Calculated properties

HSE06 predicts that O vacancy in Zn3Mo2O9 (P21/m) (site 2e at 0.34 0.25 0.74) (remark: further charges may be stable) has a (+2/0) charge transition level above the VBM of 2.61 eV, a (+2/0) charge transition level below the CBM of 1.88 eV, a (0/-1) charge transition level above the VBM of 3.89 eV and a (0/-1) charge transition level below the CBM of 0.60 eV.
r2SCAN predicts that a L12 lanthanum tristannide(111) slab (terminated by LaSn3 over LaSn3) has a WF of 3.6 eV.
r2SCAN predicts that the (101) surface of Cu3AlSe4 (I-42m) (ending in Cu over Se, Cu, Se and Al) has a WF of 5.5 eV.
HSE06 predicts that Si on P's site in NaP (P212121) (site 4a at 0.15 0.18 0.12) has a (+1/0) charge transition level above the VBM of 0.25 eV, a (+1/0) charge transition level below the CBM of 1.30 eV, a (0/-1) charge transition level above the VBM of 0.64 eV and a (0/-1) charge transition level below the CBM of 0.91 eV.
r²SCAN+rVV10 predicts that an As2Bi4Se3(0001) slab (P-3m1) (terminated by Se over Bi) has a cleavage energy per unit area of 19.8 meV/Å² and a directionally averaged tensile surface stress of 0.2 N/m.
r²SCAN+rVV10 with HSE06 band edges predicts that a C_P center in P2Sr2Zn (Cmc2_1) (site 4a at 0 0.17 0.72, in the growth that favours it most) has a defect formation energy at mid-gap of 2.34 eV.
r2SCAN predicts that BiLa3O3 (C2/m) has an average volume per atom of 23 Å3/atom.
r²SCAN+rVV10 with HSE06 band edges gives a Sn_Sb center in GeSb2Te4 (GST124) (R3m) (site 3a at 0 0 0.48, in the growth that favours it most) (remark: Its formation energy is below zero at every Fermi level, so either the crystal takes up this defect in bulk, or a competing phase that would limit it isn't listed) a defect formation energy at mid-gap of -0.32 eV.
r²SCAN with HSE06 band edges predicts that Al on Si's site in γ-Ca2SiO4 (Pnma) (remark: further charges may be stable) has an E_ZPL (electron capture, initial charge 0) of 4.06 eV, a Franck–Condon shift for electron capture at charge 0 of 1.30 eV, an average vibrational quantum for electron capture by a centre of charge 0 of 60 meV, a lower-bound estimate of the Huang–Rhys parameter S for electron trapping in charge state 0 of 21.5, a classical barrier height E_b for radiationless electron capture at defect charge 0 of 1.46 eV and a peak photon energy emitted if electron capture by the 0 charge state is radiative of 2.76 eV.
r2SCAN predicts that the (100) surface of In2TiO5 (indium titanate) (Pnma) (terminated by O over In, O, O and InTi) has a position of filled surface states above the valence band edge of 0.78 eV and a directionally averaged tensile surface stress of 1.4 N/m.
r2SCAN predicts that the (Bi_Ge + O_i) complex in Ge (germanium) (remark: the host may rearrange around Bi_Ge–O_i(-1)) has a metastable (0/-1) charge transition level above the VBM of 0.19 eV.
HSE06 gives a Ba2MnS3(101) slab (Pnma) (terminated by Ba over 2 S and BaS, from the bulk band edges) a conduction band minimum below the vacuum level of 0.9 eV.
r²SCAN+U gives a Ba6Mn5O16(001) slab (Cmce) (terminated by half a layer of O over Mn) a theoretical E_g(surface) of 1.62 eV.
r2SCAN gives a CCr2LaSi2(101) slab (P4/mmm) (terminated by Si over LaCr) a WF of 3.9 eV.
r²SCAN with HSE06 band edges predicts that a Mg_Al center in monoclinic AlGaO3 (in the growth that favours it most) (remark: further charges may be stable) has a defect formation energy at mid-gap of 0.67 eV.
r²SCAN with HSE06 band edges gives an Y_i center in M'-yttrium tantalate an unpaired electron count at charge +3 of 0.00, an unpaired electron count at charge +2 of 1, an unpaired electron count at charge +1 of 0.00, an unpaired electron count at charge 0 of 1 and an unpaired electron count at charge -1 of 0.00.